Q: What does r2SCAN meta-GGA give for the (100) surface plane of BiSr4Te2Br in I4/mmm, #139 (film thickness 6.6 Å)?
A: The electron affinity is 2.2 eV.

Q: What does r2SCAN+D4 give for Ga substituting for P in CuPN2 in I-42d (1 in 8)?
A: The total spin magnetic moment of the cell is 2 μB and the maximum site-projected spin moment is 0.204 μB.

Task: estimate the r2SCAN+SOC result for the point defect B_N (next to 6 Nb) in Nb3ZrN4 in P-6m2, #187 (on 1 of 16 sublattice sites).
Answer: substitutional energy 1.9 eV

Task: estimate the HSE06 hybrid DFT result for the (100) surface of Nb3W3Mo2 in Immm (9.0 Å film) (remark: doubtful: it includes the strain energy of another functional's geometry).
Answer: surface energy 3.1 J m⁻²

Task: estimate the HSE06 hybrid DFT result for Ga2PdSc3 in P4/mmm, #123 (remark: doubtful: it includes the strain energy of another functional's geometry).
Answer: E_form -0.8 eV atom⁻¹

Task: estimate the DFT (PBEsol) result for InAl4N4Sb in I-4.
Answer: effective mass of electrons 0.17 m_e

Q: What does HSE06 hybrid DFT give for the neutral point defect V_Si (5-fold site) in PtBaSi3 in I4mm, #107 (supercell size: 25 atoms, reference: pure elements) (remark: doubtful: it includes the strain energy of another functional's geometry)?
A: The energy of formation is 1.0 eV.

Q: What does vdW-DF2 give for Heusler Fe2MnSi?
A: The near-Fermi-level density of states (DOS, window half-width ≈ 0.4 eV) is 0.805 states/eV per atom, the spin polarisation of the electronic states near the Fermi level is 85.74 % and the maximum site-projected spin moment is 2.271 μB.

Q: What does r2SCAN meta-GGA give for Ru2Os3CrV6 in Immm, #71?
A: The mean interatomic distance between osmium and its 8 nearest neighbouring atoms is 2.582 Å.

Task: estimate the rVV10 result for the (110) surface of Ta2MnFe in P4/mmm (8.6 Å film) (remark: doubtful: it includes the strain energy of another functional's geometry).
Answer: surface energy 2.9 J m⁻²

Task: estimate the DFT (PBEsol) result for the (010) surface plane of Tl2KBr3 in Immm, #71 (film thickness 6.5 Å).
Answer: valence band maximum below the vacuum level 5.4 eV

Task: estimate the r2SCAN meta-GGA result for VMnHf6N2 in Amm2, #38.
Answer: volume 17 Å³/atom

Task: estimate the r2SCAN meta-GGA result for the (11-20) surface plane of Sn4SbP2 in R-3m, #166 (film thickness 10.2 Å).
Answer: electron work function 4.3 eV

Q: What does r2SCAN+rVV10 give for Zn2Sc in P63/mmc, #194?
A: The E_form is -0.4 eV atom⁻¹.

Task: estimate the HSE06 hybrid DFT result for the (111) surface of Ti6Ga2O in Fm-3m (4.6 Å film).
Answer: calculated energy gap 0.0 eV

Task: estimate the r2SCAN+D3(BJ) result for the (110) surface plane of AgScF4 in P21/c, #14 (film thickness 9.7 Å) (remark: doubtful: it includes the strain energy of another functional's geometry).
Answer: surface energy 0.6 J m⁻²

Task: estimate the HISS result for a two-dimensional (2D) nanosheet of CuC3NH4I.
Answer: electron affinity 3.2 eV

Task: estimate the DFT (PBEsol) result for Al4In3CdSc4Ag4 in Immm, #71.
Answer: volume 19 Å³/atom

Task: estimate the HSE06 hybrid DFT result for the neutral point defect V_As (5-fold site) in ZrHfGe2As2 in P4mm, #99 (supercell size: 24 atoms, reference: pure elements) (remark: doubtful: it includes the strain energy of another functional's geometry).
Answer: energy of formation 2.4 eV

Q: What does evGW0@r2SCAN give for magnesium aluminium oxide in R3m, #160?
A: The calculated energy gap is 7.8 eV.

Task: estimate the r2SCAN meta-GGA result for PdFe2Ti3 in P4/mmm, #123.
Answer: length of lattice vector a 2.893 Å, unit cell dimension c 9.783 Å, theoretical density 7.336 g/cm^3, average nearest-neighbour interatomic distance 2.575 Å and minimum interatomic distance 2.530 Å

Q: What does PET-OMAD-S (machine-learned potential) give for Mg4Ca8Sr in I4/mmm, #139?
A: The E_form is 0.0 eV atom⁻¹.

Task: estimate the PBEsol+DMFT result for the point defect Bi_Ga in D03 GaFe3 (on 1 of 8 sublattice sites).
Answer: largest screened d-shell local moment in the paramagnetic phase 2.397 μB and maximum short-time (τ = 0) d-shell moment 2.653 μB

Task: estimate the r2SCAN+rVV10 result for the (110) surface plane of CdSbO2Cl in P21/m, #11 (film thickness 9.9 Å).
Answer: valence band maximum below the vacuum level 6.5 eV

Task: estimate the optB86b-vdW result for the (110) surface plane of CoMoVTi in P4mm, #99 (film thickness 10.6 Å).
Answer: near-Fermi-level density of states (DOS, window half-width ≈ 0.2 eV) 1.124 states/eV per atom

Task: estimate the HSE06 hybrid DFT result for InAlCr2Se6 in Cm, #8 (remark: doubtful: it includes the strain energy of another functional's geometry).
Answer: enthalpy of mixing ΔH_mix from the Cmc21 end members CrAlSe3 and CrInSe3 8.924 meV atom⁻¹

Q: What does optB88-vdW give for the point defect Al_W in wolfram (on 1 of 32 sublattice sites) (remark: doubtful: it includes the strain energy of another functional's geometry)?
A: The substitutional energy is 0.1 eV.

Task: estimate the HSE06 hybrid DFT result for Cr substituting for Sc in 2H-ScCuO2 in P63/mmc (12.5% Cr).
Answer: length of lattice vector a 3.194 Å, unit cell dimension c 11.36 Å, ⟨dNN⟩ (dopant site, 6-fold coordination) 2.032 Å and lattice volume change on a per-atom basis -1.853 %

Q: What does optB88-vdW give for the point defect Ge_Mo (site 1 of 2) in δ-molybdenum mononitride in P63mc, #186 (on 1 of 16 sublattice sites) (remark: doubtful: it includes the strain energy of another functional's geometry)?
A: The substitutional energy is 4.2 eV.

Q: What does HISS give for the (10-10) surface plane of MoScO2 in R-3m, #166 (film thickness 3.5 Å)?
A: The calculated energy gap is 0.0 eV.

Task: estimate the r2SCAN meta-GGA result for the point defect Pb_Hg in beta-mercury(II) sulfide in F-43m, #216 (dopant: Pb, 3.7%) (remark: doubtful).
Answer: total spin magnetic moment of the cell 0.250 μB and maximum site-projected spin moment 0.045 μB

Q: What does HSEsol give for Al4GaP4As in I-4, #82?
A: The calculated width of the largest electronic gap close to EF is 2.150 eV and the calculated energy of the lowest unoccupied state relative to the highest occupied state is 2.150 eV.